Computed values

crystal & theory & minimum interfacial distance [Å] & contact potential difference Φ(In) − Φ(LaNi$_2$) [eV] \\
\hline
cubic LaNi$_2$(100) covered by body-centered tetragonal In(001), lattice match 2 & r²SCAN+rVV10 & 2.55 & 1.12 \\